Computed values

DFT-r2SCAN gives Zr₆C₂N (space group P3̄1m, No. 162) (remark: doubtful: the cell's symmetry or starting geometry may have kept it from a lower structure) a lattice constant a of 5.736 Å.
HISS predicts that ordered AlP₀.₆As₀.₄ (space group C2, No. 5) has a calculated band gap of 2.49 eV.
DFT-r2SCAN predicts that the Sr-Zn-Al compound Sr₂ZnAl₃ (space group Cm, No. 8) has a lattice constant a of 11.14 Å, a lattice constant b of 4.715 Å, a lattice constant c of 7.869 Å, a density of 3.609 g/cm³, a mean distance to the nearest neighbour of 2.906 Å and a β of the conventional cell of 134.3 °.
DFT-HSE06 predicts that the (100) surface plane of Ag₂SiSe₃ (space group Cmc2₁, No. 36) (film thickness 18.0 Å) has a surface energy of 0.09 J/m².